Within PET-OMat-S (machine-learned potential), BaAuP (I4_1md, No. 109) (remark: without LO-TO splitting) is found to have an ω_max(Γ) of 259 cm^-1.
Within hybrid DFT (HSE06), Ca2Os2Ge2C (C2/m) (+3.6% shear strain between [010] and [001]) (remark: without LO-TO splitting) is found to have an ω_max(Γ) of 933 cm^-1.
ordered Ta0.5Nb0.5V2 (F-43m, No. 216) was studied in HSE12s (remark: without LO-TO splitting), where its ω_max(Γ) equals 313 cm^-1.
Within MACE-MPA-0 (machine-learned potential), NiSnF6 (R-3, No. 148) (remark: without LO-TO splitting) is found to have an ω_max(Γ) of 595 cm^-1.
orthorhombic BaH2 was studied in DFT (PBEsol) (remark: without LO-TO splitting), where its ω_max(Γ) equals 969 cm^-1.
Pd3Al2 (I4/mmm, No. 139) was studied in hybrid DFT (HSE06) (remark: without LO-TO splitting), where its ω_max(Γ) equals 292 cm^-1.
Ba3V2O8 (R-3m, No. 166) ((0001)-plane biaxial strain: -1.5%) was studied in DFT (r2SCAN) (remark: without LO-TO splitting), where its ω_max(Γ) equals 872 cm^-1.
AgBr3 (R-3m, No. 166) was studied in hybrid DFT (HSE06) (remark: without LO-TO splitting), where its ω_max(Γ) equals 185 cm^-1.